Simulation summary

compound	space group	case	method	result
AlBiBa₂O₆	P-3m1, no. 164	-	r²SCAN	shear modulus 75 GPa; Young's modulus 190 GPa
Rh₂NiTi	P6₃/mmc, no. 194	-	r²SCAN	shear modulus 117 GPa; Young's modulus 301 GPa
Sn₂₄Pb₂Cu₂₇Sb₄	C2/m, no. 12	-	r²SCAN	shear modulus 32 GPa; Young's modulus 84 GPa
GaTi₄Hf₂CsSi₉Te₂	Pmm2, no. 25	-	r²SCAN+rVV10	net magnetic moment 0.00 μB/atom
Mg3Se2S	P63/mmc	(11-20) surface	r²SCAN	surface energy 0.67 J/m2
dicalcium ferrite	Ima2, no. 46	-	r²SCAN	net magnetic moment 0.00 μB/atom
Zn₂Co₇	C2/m, no. 12	-	r²SCAN	formation energy 0.04 eV/atom
Rb4CaF6	R-3c	-	r²SCAN+rVV10	density 3.80 g/cm³; energy above competing phases 18 meV/atom; cohesive energy 4.27 eV/atom